DFT results

Formula; Case; Method; Remark; Result
amorphous SiO₂ with 4.1 OH/nm²; gain peak (mostly the antisymmetric C-H stretch of CH3 bonded to O) in the infrared difference spectrum (after less before, reacting groups only, field normal to the surface, 20 cm-1 line width) of the step O-H* + O-Hf(OMe)3* → (O)2Hf(OMe)2* + MeOH (earlier: Hf(OMe)4 monomer binds at O-H and loses OMe as MeOH), 1.5 nm² per periodic cell; r²SCAN+rVV10; "not checked against measurements; one small patch, and a learned potential made the glass; the product may have lower forms"; IR intensity gain per cell, expressed as a single line of equal peak height 9.6 km/mol
the reaction Al(CH3CH(CH2)CH3)(iPr-amd)* → Al(CH3CH(CH2)CH3)* + iPr-amd* on Al-terminated Ni2Al3(10-11); iPr-amd: N,N'-diisopropylacetamidinate; optB88-vdW//rev-vdW-DF2; the same calculation in rev-vdW-DF2 missed its lab check; E_a from the adsorbed reactant 1.11 eV
Mn adatom on Hf(0001); -; RPBE; "the same calculation in r2SCAN+rVV10 missed its lab check on metal adatoms; the adatom is metastable, as it's lower once it enters or rearranges the surface; the slab's magnetism may be an artefact"; E_ad, free-atom reference (negative for exothermic adsorption) -2.714 eV
clean Rh(111); C atom (bonded to 2 H, N and C) of intact adsorbed HNEtMe, coverage 1.01 × 10¹⁴ cm⁻²; r²SCAN on r²SCAN+rVV10 geometries; -; "Bader effective charge of carbon in the ground state 0.33 e; Bader charge on C in the core-hole state, including the charge of the hole -0.77 e; Bader electrons gained by the adsorbate upon core-hole creation (overestimates the charge transfer) 0.42"
tetragonal HfO₂:Ti (P42/nmc, Ti at 12.5% of cations); coherent with the (001) plane of the polar phase at 0% biaxial strain, in its own most stable orientation, one SQS supercell (Hf₂₈Ti₄O₆₄); PBEsol; "the same calculation in r2SCAN+rVV10 missed its lab check; the tetragonal cell is distorted, and is tetragonal only on average"; film energy relative to the polar orthorhombic phase (Pca2_1) film 37.0 meV per formula unit
amorphous phase of In-Ga-Zn-O with 2:3:1 cation stoichiometry; O atom (bonded to 2 In, 1 Ga and 1 Zn at 1.93 to 2.40 Å), defect-free, melt-quenched sample 7; HSE06 on r²SCAN geometries; "such values missed their lab check; a learned potential made the glass"; nuclear quadrupole coupling constant C_Q of ¹⁷O -2.30 MHz
wurtzite gallium mononitride; Si_Ga-Zn_Ga associate, charge 0, C1 symmetry, local vibrational mode: the 6th highest of 8, in a phonon gap; r2SCAN; its lab check passed, but had no case like this; "harmonic frequency ω 404 cm⁻¹; harmonic frequency with the defect's ²⁸Si replaced by ³⁰Si 398 cm⁻¹"
h-boron nitride; Mg_B-O_N associate, at the measured lattice, charge 0, atom: Mg with 3 N at 1.88 to 2.18 Å and 1 O at 1.92 Å, part of the defect; PBEsol ΔSCF on r²SCAN geometries; "such values missed their lab check, which had only other elements; the frozen core may make Mg's shifts 10 to 20% too large"; Mg 2p core-level binding energy shift relative to substitutional Mg on the B site in charge state -1 1.91 eV